formula, symmetry, system, method, remark, result, expt.
Zr4CN3, "P2/m, monoclinic", -, DFT (LDA), doubtful: it includes the strain energy of another functional's geometry, formation energy from the elements -1.78 eV per atom, -
Ag2POF5, "Imm2, orthorhombic", -, r²SCAN+D3(BJ), doubtful, mh* (harmonic average over directions) 9.333 mₑ, -
Zn2SnSe4, "I-42m, tetragonal", -, SG4, -, average electron effective mass 0.12 mₑ, -
BaPb2O3, Imma, -, DFT-HSE06, -, V/N 23.3 Å^3/atom, -
FrCdCl3, "Pm-3m, cubic", under +2.25% shear between [110] and [001], DFT-r2SCAN, -, static εr 9.8, -
ZrSn2Te6, "C2/m, monoclinic", -, rVV10, -, formation energy from the elements -0.32 eV per atom, -
Au2AgCu, "P4/mmm, tetragonal", -, DFT-HSE06, -, V/N 16.2 Å^3/atom, -
strontium oxide (SrO), "P6_3/mmc, hexagonal", initial structure: P63/mmc, r²SCAN+D3(BJ), -, computed Eg (direct) 3.069 eV, "SrO (phase not stated): smallest direct gap 5.79 eV (2 K, at X)"